DFT results

Compound; Space group; System; Functional; Remark; Result
(0 1 0)-oriented Sr₂ScGaTe₅ surface; Cmc2₁, #36; ScTe-terminated, with Te beneath, from the bulk band edges; r2SCAN+rVV10; -; ionization energy 5.27 eV
BaTe₂O₆; Cmcm, #63; substitutional Cl on the O site, Wyckoff 4c, x = 0, y = 0.73, z = 0.25; r2SCAN with HSE06 band edges; -; "unpaired electrons (charge +1) 0.00; unpaired electrons (charge 0) 1; unpaired electrons (charge -1) 0.00"
(1 1 0)-oriented La₂Pd₃Al₅ surface; Ibam, #72; terminated by half a layer of La, with Pd beneath; DFT-r2SCAN; -; work function 3.57 eV
(1 1 1)-oriented CsCl-type iron rhodium surface; -; Rh-terminated, with Fe beneath; DFT-r2SCAN; -; work function 4.58 eV
(0 0 1)-oriented BaAs₂ surface; Pc, #7; As-terminated, with As and BaAs beneath, from the bulk band edges; DFT-HSE06; -; ionization energy 3.94 eV
ZB indium(III) phosphide; -; complex of substitutional C on the P site and substitutional Mg on the In site; DFT-HSE06; -; "metastable transition level above valence band (+1/0) 0.40 eV; metastable transition level below conduction band (+1/0) 0.95 eV"
2H-aluminum nitride; -; complex of substitutional Ga on the Al site and substitutional O on the N site; DFT-HSE06; -; "net spin moment (charge +1) 0 μB; net spin moment (charge -1) 0 μB"
IST (In₃SbTe₂); Immm, #71; (0 1 0) slab, In₃SbTe₂-terminated, with In₃SbTe₂ beneath; r2SCAN+rVV10; -; surface energy 0.43 J/m2
Zn3(AsO4)2; P21/c; interstitial H; r2SCAN with HSE06 band edges; further charges may be stable; "unpaired electrons (charge +1) 0.00; unpaired electrons (charge 0) 1"
HgZnS₂; Pmn2₁, #31; substitutional Li on the Hg site, growth conditions most conducive to defect formation; r2SCAN with HSE06 band edges; -; formation energy with Fermi level in mid gap 0.00 eV
Rb₄ThMo₄O₁₆; C2/c, #15; O interstitial, growth conditions most conducive to defect formation; r2SCAN with HSE06 band edges; further charges may be stable; "formation energy with Fermi level at valence band top (charge +2) 0.47 eV; formation energy with Fermi level at valence band top (charge +1) 0.57 eV; formation energy with Fermi level at valence band top (charge 0) 2.03 eV; formation energy with Fermi level at valence band top (charge -1) 5.07 eV; formation energy with Fermi level at valence band top (charge -2) 7.92 eV"
CaSeO4; I41/a; Co on Ca's site, in equilibrium with the phases into which the crystal would decompose; r2SCAN with HSE06 band edges; further charges may be stable; formation energy with Fermi level at valence band top (charge -3) 15.94 eV
(1 1 0)-oriented CuNbF₆ surface; Fm3̄m, #225; terminated by 2 F, with CuNbF₂ beneath, from the bulk band edges; DFT-r2SCAN; -; electron affinity 4.41 eV
ZrSiO4; I41/amd; La migration by the interstitial mechanism, zircon-type, charge +3; DFT-HSE06; In r2SCAN a form with the displaced host atom further from the guest, or the host further rearranged, lies up to 0.2 eV below the lowest compact form; migration barrier (along [0 0 1]) 1.77 eV
brownmillerite barium indate; -; Ba interstitial; DFT-HSE06; further charges may be stable; "transition level above valence band (+2/+1) 2.11 eV; transition level below conduction band (+2/+1) 0.08 eV; transition level above valence band (+1/0) 2.17 eV; transition level below conduction band (+1/0) 0.02 eV"
Ca2(Se2O5)(SeO3); P-1; interstitial Ca; r2SCAN with HSE06 band edges; further charges may be stable; "unpaired electrons (charge +2) 0.00; unpaired electrons (charge +1) 1; unpaired electrons (charge 0) 0.00"